Computed values

When the (114) surface of In5Bi3 (I4/mcm) is calculated with r2SCAN+rVV10, the workfunction is 4.23 eV.

We ran r2SCAN on the (100) surface of Nb4N5 (I4/m) and found that its workfunction is 3.74 eV.